With harmonic transition-state theory on r²SCAN+rVV10//rev-vdW-DF2, we obtain for AlH(CH3)Cl* → AlHCl* + CH3* on Al/Sc-terminated Al3Sc(111) (remark: the same calculation in rev-vdW-DF2 missed its lab check on barriers) a log10(k_f/s⁻¹) at 200 °C of 4.9, a log10(k_f/s⁻¹) at 300 °C of 6.2, a log10(k_f/s⁻¹) at 400 °C of 7.1, a log₁₀(k_−1/s⁻¹), reverse step, per site with θ = 1 for each reacting adsorbate, T = 300 °C of 7.5 and a base-10 logarithm of the reactive sticking coefficient at 300 °C of 0.0.
With PBEsol, we obtain for the band of the antisymmetric Si-H stretch of SiH3 bonded to Ge (2 modes per cell) at the reacting site after the step Si2H6(g) → SiH3* + SiH3* (at two bonded surface atoms (bare Ge and bare Ge)) on otherwise H-covered Si(110) (1.3 nm² cell) (remark: the product may have lower forms) a mean harmonic wavenumber weighted by IR intensity of 2139 cm^-1.
Calculations on the gas-phase electron–TaH2F collision process yielding the TaH2⁺ fragment ion, a neutral F atom and 2 free electrons with ωB97M-V//ωB97X-D3(BJ) (remark: not checked against measurements) yield a 0 K thermochemical limit for the reaction of 14.24 eV.
With transition-state theory on rev-vdW-DF2//r²SCAN+rVV10, we obtain for phenylphosphonic acid adsorbed on methylated amorphous SiO2 (a model of SiOCH), with 2.8 Si-CH3 and 1.4 OH per nm² (1.45 nm² cell) (remark: not checked against measurements; one patch of a glass that a learned potential made; the slab may have a lower form) an activation energy for molecular desorption from the Arrhenius equation at 250 °C of 1.23 eV, a 150 °C rate constant for desorption as the intact molecule, as log10(k/s⁻¹) of 4.6, a 250 °C rate constant for desorption as the intact molecule, as log10(k/s⁻¹) of 7.4, a 350 °C rate constant for desorption as the intact molecule, as log10(k/s⁻¹) of 9.3 and a 450 °C rate constant for desorption as the intact molecule, as log10(k/s⁻¹) of 10.6.
Calculations on the surface step Al(C2H5)3I* + Cu* ⟶ Al(C2H5)2I* + Cu(C2H5)* on θ-CuAl2(001) terminated by Al with harmonic transition-state theory on r²SCAN+rVV10//rev-vdW-DF2 (remark: the same calculation in rev-vdW-DF2 missed its lab check on barriers; the saddle is only one stage's, and another may be higher; DFT didn't follow the whole path; further bonds break past the saddle) yield a log₁₀(k_−1/s⁻¹), reverse step, per site with θ = 1 for each reacting adsorbate, T = 300 °C of 1.6.
With PBEsol + dilute-defect thermodynamics with r²SCAN vibrations, we obtain for an Al-on-Hf antisite in Al3Hf in I4/mmm (D022 structure) (remark: not checked against measurements) a log₁₀ of the thermal-equilibrium defect concentration per lattice site at 400 °C at exact stoichiometry of -12.8, a base-10 logarithm of the equilibrium number of defects per lattice site at 400 °C in off-stoichiometric material with 0.2 at.% excess aluminum of -2.7 and a base-10 logarithm of the equilibrium number of defects per lattice site at 400 °C in off-stoichiometric material with 0.2 at.% excess hafnium of -19.0.
Calculations on the reaction O-H* + MoCp2H2 → O-MoH(C5H5)2* + H2 (MoCp2H2 = bis(cyclopentadienyl)dihydridomolybdenum) on OH-terminated amorphous TiO2 (4.1 OH nm⁻²) (1.46 nm² cell, gas at 10 Pa) with transition-state theory on rev-vdW-DF2//r²SCAN+rVV10 (remark: this method missed its lab check on sticking probabilities; one patch of a glass that a learned potential made) yield a log10 of the net turnover frequency in s⁻¹ at 150 °C, neglecting competing reactions of -2.2, a log10 of the net turnover frequency in s⁻¹ at 250 °C, neglecting competing reactions of -1.5, a log10 of the net turnover frequency in s⁻¹ at 350 °C, neglecting competing reactions of -1.1 and a log10 of the net turnover frequency in s⁻¹ at 450 °C, neglecting competing reactions of -0.9.
With ωB97M-V//ωB97X-D3(BJ), we obtain for gaseous TiF4(SMe2) (name: (dimethyl sulfide)tetrafluorotitanium) (remark: not checked against measurements) a vertical ionization energy of 10.06 eV, an IE_ad (cation made up of loosely associated fragments) of 8.85 eV, a vertical electron affinity EA_v of 0.56 eV, an AEA of 1.51 eV and an anion vertical detachment energy of 2.33 eV.
With r2SCAN, we obtain for an O atom (bonded to 1 In, 2 Ga and 1 Zn; 2.56 Å from the defect) at an O vacancy (charge 0; the missing O was bonded to 1 In and 2 Ga; nearest metals Ga at 1.4 Å, Ga at 1.7 Å, In at 2.3 Å, Ga at 3.5 Å and Zn at 3.6 Å) in a-InGaZnO (In:Ga:Zn = 2:3:1) (remark: such values missed their lab check; a learned potential made the glass) a C_Q (e²qQ/h) of ¹⁷O of 2.83 MHz and an EFG asymmetry parameter η of 0.87.
Calculations on the etch step HCl(g) → Cl (on 3 Y) + H (on 1 O) (HCl splitting its H-Cl bond, starting over Y and O) on clean bixbyite Y2O3(111) surface (1.94 nm² cell) with r²SCAN+rVV10 yield a highest occupied level of the slab relative to the vacuum level before reaction of -5.72 eV, a lowest unoccupied orbital energy of the initial slab on the absolute vacuum scale of -2.22 eV and a dipole change Δμ per cell along the outward surface normal (adsorbed-product state minus starting surface) of -0.06 e Å.
Calculations on gaseous AsF2Br (name: bromodifluoroarsine) with B2GP-PLYP-D3(BJ)//ωB97X-D3(BJ) (remark: not checked against measurements) yield an adiabatic ionization energy of 11.02 eV, an AEA of 1.41 eV and an anion vertical detachment energy of 3.53 eV.
With HSE06 (partly with r²SCAN force constants) + T-matrix and Boltzmann transport, we obtain for S at the As position in cubic boron arsenide in F-43m (charge +1, no free-carrier scattering, 1e20 defects/cm³) (remark: the same calculation in r2SCAN missed its lab check on dopants that give free carriers) a lattice thermal conductivity at 300 K with defect scattering from the mass difference only of 286 W/m-K and a lattice thermal conductivity at 300 K with defect scattering from force-constant changes only of 652 W/m-K.